Calculated properties

At the r2SCAN level, a Zn atom (bonded to 6 O; to 5 O without the defect; 2.55 Å from the defect) at interstitial H (charge -1; as a hydroxyl; nearest metals Ga at 2.4 Å, Zn at 2.6 Å, In at 2.8 Å, Ga at 3.0 Å and Ga at 3.1 Å) in amorphous oxide with a metal composition of In:Ga:Zn = 2:3:1 (remark: not checked against measurements; a learned potential made the glass; metals trap two of the electrons, and in HSE06 such forms are almost never as stable as charge +1; includes a lasting rearrangement of the glass; without the cell's charged background, about 0.2 eV higher per unit of positive charge; with the core hole its sign may differ) shows an initial-state Zn 1s core-level binding energy shift relative to the Zn average in the defect-free film of -0.51 eV and an initial-state Zn 1s core-level binding energy shift relative to the same atom in the defect-free structure of -0.33 eV.